Simulation summary

According to Stillinger-Weber (force field), 4H-zinc sulfide (+4.5% shear, axes [11-20] and [1-100]) has a strain energy E_s of 3.015 meV/atom and a τ of 1.207 GPa.
According to MACE-MPA-0 (machine-learned potential), BYNO (Fm-3m) ([111] axis strained uniaxially by -1.5%) has a strain energy E_s of 1.771 meV/atom and a uniaxial stress σ (positive in tension) of -2.441 GPa.
At the PET-OMat-S (machine-learned potential) level, Ba2ZrTiO6 (Fm-3m) (-2% isotropic strain within the (001) plane) shows a strain energy E_s of 11.59 meV/atom and an average in-plane stress (tensile positive) of -6.845 GPa.
At the SevenNet-0 (machine-learned potential) level, HfTa5C6 (C2/m) (+0.75% shear strain between [010] and [001]) shows a strain energy E_s of 0.264 meV/atom and a τ of 0.987 GPa.
According to MACE-MPA-0 (machine-learned potential), VSi (Amm2) (+0.5% uniaxial strain along [001]) (remark: doubtful: it relaxed to a cell whose proportions differ from the given one's by over 8%) has a strain energy E_s of 0.076 meV/atom and a uniaxial stress σ (positive in tension) of 0.375 GPa.
According to Stillinger-Weber (force field), Cd2STe (P3m1) (+3% biaxial strain in the (0001) plane) has a strain energy E_s of 15.35 meV/atom and an average in-plane stress (tensile positive) of 2.778 GPa.
According to GGA-PBE, Y3Sc2In3N8 (Pm) ([010] axis strained uniaxially by +1.5%) has a strain energy E_s of 1.013 meV/atom and a uniaxial stress σ (positive in tension) of 1.166 GPa.
According to GGA-PBEsol, In3GaTe3Se (Immm) (under uniaxial strain of +2.4% in the [100] direction, other dimensions fixed) (remark: doubtful) has a strain energy E_s of 4.704 meV/atom.
According to DFT-LDA, SnGe3Se4 (Pm) ([100] axis strained uniaxially by -1%) has a strain energy E_s of 0.186 meV/atom and a uniaxial stress σ (positive in tension) of -0.279 GPa.
At the PET-MAD-S 1.6+D3(BJ) (machine-learned potential) level, In5P2Sb3 (R3m) (-2.25% isotropic strain within the (11-20) plane) shows a strain energy E_s of 9.391 meV/atom and an average in-plane stress (tensile positive) of -2.217 GPa.
At the GFN1-xTB (tight binding) level, bct Sn (I4/mmm) (+1.2% biaxial strain in the (110) plane) (remark: doubtful: it relaxed to a cell whose proportions differ from the given one's by over 8%) shows a strain energy E_s of 2.993 meV/atom and an average in-plane stress (tensile positive) of 1.286 GPa.
At the PET-OMat-S (machine-learned potential) level, MnO2 (P42nm) (+1% uniaxial strain along [110]) shows a strain energy E_s of 1.142 meV/atom and a uniaxial stress σ (positive in tension) of 3.634 GPa.
At the MACE-MPA-0 (machine-learned potential) level, In2PAs (Cm) (+2% uniaxial strain along [100], other dimensions held) shows a strain energy E_s of 3.449 meV/atom and a uniaxial stress σ (positive in tension) of 1.919 GPa.
At the PET-OMat-S (machine-learned potential) level, Ga7P3Sb4 (R3m) (+2% uniaxial strain along [0001]) shows a strain energy E_s of 3.101 meV/atom and a uniaxial stress σ (positive in tension) of 1.927 GPa.
According to rev-vdW-DF2, trigonal GST-147 (-1.2% isotropic strain within the (0001) plane) has a strain energy E_s of 2.134 meV/atom and an average in-plane stress (tensile positive) of -0.893 GPa.
At the MACE-MPA-0 (machine-learned potential) level, PbSnSeTe (P4/mmm) (-3% isotropic strain within the (001) plane) shows a strain energy E_s of 20.47 meV/atom and an average in-plane stress (tensile positive) of -3.750 GPa.